Calculated properties

Crystal; Space group; Case; Functional; Result
ordered PtS₀.₅Se₁.₅; -; neutral platinum monovacancy (next to 2 S and 4 Se) in a sheet, 24-atom supercell; MS2; electron affinity 4.9 eV
Ta₂GaC MAX phase; -; arsenic substitutional on gallium, 1/8 substitution; r2SCAN; "lattice parameter along the a axis 3.134 angstrom; length of lattice vector c 13.32 angstrom; average distance from the dopant site to its 12 nearest neighbors 2.941 angstrom; change in cell volume per atom -0.021 %"
Fe4CoPdNi2; Pm; neutral Pd vacancy (next to 2 Co, 8 Fe and 3 Pd), 48-atom cell, from the pure elements; SevenNet-l3i5 (machine-learned potential); defect formation enthalpy ΔHf 2.4 eV
ordered Ge₀.₁₂₅Si₀.₈₇₅; C2/m, #12; -; r²SCAN-L; atomic volume 22 Å³/atom
VNi; P4/nmm, #129; -; r2SCAN; formation energy per atom -0.2 eV per atom
IrIn2O6; Pnnm; neutral F interstitial, 36-atom cell; SOGGA; N(E) within ~0.4 eV of EF 0.526 states/eV per atom
TiRu3Al2; P4/mmm; neutral Ti-on-Al antisite, 24-atom cell; PBEsol; N(E) within ~0.4 eV of EF 0.587 states/eV per atom
SnGe2C4Si; I-4; -; HSE06; formation energy per atom 0.3 eV per atom